Computed values

Task: estimate the r2SCAN result for a dilute Ta solute in L10 MnIr (remark: it replaces Mn).
Answer: solution enthalpy at the solid solubility limit 0.20 eV and change in volume on solute incorporation 7.5 Å³ per solute atom

Q: What does r2SCAN with HSE06 band edges give for an oxygen vacancy (VO) in Bi2TeO6 (P2_1/c, No. 14) (crystallographic site 4e, x/a = 0.14, y/b = 0.09, z/c = 0.22) (remark: further charges may be stable)?
A: The emission bandwidth at 300 K for electron capture by a center of charge +2 is 0.72 eV.